Calculated properties

[DFT-r2SCAN] Cu2SnO3 (space group Imm2, orthorhombic): reflectivity for light of wavelength 450 nm = 16 %, reflectivity for light of wavelength 550 nm = 20 %, reflectivity for light of wavelength 633 nm = 22 %, reflectivity for light of wavelength 650 nm = 23 %